r²SCAN run on non-crystalline InGaZnO4, O atom (bonded to 1 Ga and 3 Zn; 3.43 Å from the defect) at an O vacancy holding one H (charge -1; as H on metal; the missing O was bonded to 3 In and 1 Ga; nearest metals Ga at 1.5 Å, Zn at 1.9 Å, Ga at 2.2 Å, Zn at 3.2 Å and Ga at 3.3 Å) (remark: not checked against measurements; a learned potential made the glass; metals trap two of the electrons, and in HSE06 such forms are almost never as stable as charge +1; without the cell's charged background, about 0.2 eV higher per unit of positive charge; with the core hole its sign may differ) finished: initial-state O 1s core-level binding energy shift relative to the O average in the defect-free film = -0.30 eV, O 1s binding energy shift without final-state effects, relative to the same atom in the absence of the defect = -0.26 eV